Simulation summary

Formula; Symmetry; Case; Method; Remark; Result
hydroxylated monoclinic HfO2(001), with 7.6 bridging OH per nm²; -; reaction O-H* + AlMe2(OiPr) → O-AlMe(OiPr)* + CH4 (first ligand exchange), 1.06 nm² surface cell; r2SCAN+rVV10; -; length of the newly formed Al–O bond in the product 1.78 Å
GaAs; F-43m; ordered alloy with Cd on 1 of 8 Ga sites, neutral Ga7CdAs8 cell of symmetry F-43m, in tension along [111], other stresses relaxed; DFT (r2SCAN); -; "d(Ga–As) of the most stretched bond at tensile strain ε = 0% 2.484 Å; d(Ga–As) of the most stretched bond at tensile strain ε = 1% 2.498 Å; d(Ga–As) of the most stretched bond at tensile strain ε = 2.5% 2.520 Å; d(Ga–As) of the most stretched bond at tensile strain ε = 5% 2.564 Å; d(Ga–As) of the most stretched bond at tensile strain ε = 7.5% 2.619 Å; d(Ga–As) of the most stretched bond at tensile strain ε = 10% 2.686 Å"
the gas-phase dissociative electron attachment e⁻ + GaCl2(OH) → GaCl(OH)⁻ + Cl; -; -; B2GP-PLYP-D3(BJ)//ωB97X-D3(BJ); not checked against measurements; E_th (thermochemical, 0 K) 1.54 eV
hydroxylated (111) surface of bixbyite-type In2O3, bearing 3.4 bridging OH groups per square nanometre; -; reaction O-H* + InCp → O-In* + CpH (first ligand exchange), surface cell area 1.78 nm²; HSE06-D3(BJ)//r2SCAN+rVV10; not checked against measurements; "overall reaction energy, from separated reactants to separated products -0.15 eV; reaction energy to the adsorbed product state, referenced to the separated reactants, before desorption -0.83 eV; product desorption energy 0.68 eV"